DFT results

According to PBEsol on HSE06 geometries, Zr incorporated on the Hf sublattice neighboring Mg incorporated on the Hf sublattice in monoclinic HfO$_2$ (charge -1, spin 1/2, about C1 symmetry, nucleus: Hf with 7 O at 2.04 to 2.23 Å, 2.23 Å from the atom with the most spin) (remark: this charge is never the stable one; the isotropic part lacks core polarization) has an A$_{iso}$(¹⁷⁷Hf) of -13.1 MHz and a ¹⁷⁷Hf anisotropic hyperfine parameter b (A∥ = a + 2b) of -0.45 MHz.
According to PBEsol on HSE06 geometries, W incorporated on the Hf sublattice neighboring La incorporated on the Hf sublattice in ordered Hf$_{0.5}$Zr$_{0.5}$O$_2$ (Pc, No. 7) (polar orthorhombic phase, Hf and Zr in alternate (001) planes, charge -2, spin 3/2, about C1 symmetry, nucleus: Hf with 7 O at 2.03 to 2.28 Å, 3.78 Å from the atom with the most spin) (remark: hardly checked against measurements for such a metal; the isotropic part lacks core polarization) has an A$_{iso}$(¹⁷⁷Hf) of 2.29 MHz and a ¹⁷⁷Hf anisotropic hyperfine parameter b (A∥ = a + 2b) of -0.17 MHz.